orthorhombic In2Zn2Ca3 (No. 65) by DFT-r2SCAN -> states at the Fermi level per eV per atom of its element (Ca 3d) 0.41, states at the Fermi level per eV per atom of its element (Zn 3d) 0.006, states at the Fermi level per eV per atom of its element (In 5s) 0.031, states at the Fermi level per eV per atom of its element (In 5p) 0.57